Simulation summary

At the PET-OMat-S (machine-learned potential) level, Sc₂ZrTe₄ (Cmmm, No. 65) shows a bulk elastic modulus of 49 GPa.
At the PET-OMAD-S (machine-learned potential) level, YAgAl (P-6m2) shows a bulk elastic modulus of 74 GPa.
At the HSE level, VCoSi (F4̄3m, No. 216) ((001) plane strained biaxially by +0.8%) shows a computed minimum direct band gap of 1.826 eV.
According to HSE, Sc₂In₂S (R3̄m, No. 166) (under uniaxial strain of -0.5% in the [112̄0] direction) has an atomic volume of 22 Å3/atom.
According to HISS, In3AlP2Sb2 (P3m1) has a transverse elastic wave velocity in the polycrystal of 2.531 km s⁻¹ and a Debye temperature (elastic) of 275.8 K.
According to HSE, La₂AgCu (Amm2, No. 38) has a transverse elastic wave velocity in the polycrystal of 1.360 km s⁻¹ and a Debye temperature (elastic) of 151.2 K.
At the r2SCAN+SOC level, Ag₂ZnZrTe₄ (I4̄, No. 82) (remark: doubtful: it includes the strain energy of another functional's geometry) shows a ΔHf of -0.5 eV/atom.
At the Stillinger-Weber (force field) level, CdHg₃S₃Te (R3m, No. 160) shows a bulk elastic modulus of 59 GPa.